Simulation summary

Ca₃Tl₃SeS₂Cl₃ [Cm]
functional: rev-vdW-DF2
remark: doubtful: it includes the strain energy of another functional's geometry
energy of mixing from CaTlSeCl and CaTlSCl in the R3m structure: -0.280 meV/atom